Calculated properties

HSE06 run on 4H-SiC (space group P63mc), Re on Si's site, 4H polytype, charge +2, spin 1/2, on the quasi-cubic site of Si, about C1 symmetry, nucleus: Si with 4 C at 1.86 to 1.92 Å, 3.15 Å from the atom with the most spin, mean of 2 alike (remark: the isotropic part lacks core polarization) finished: ²⁹Si Fermi contact term = -25.1 MHz, axial spin-dipolar term b of the ²⁹Si A-tensor (A∥ = a_iso + 2b) = -2.75 MHz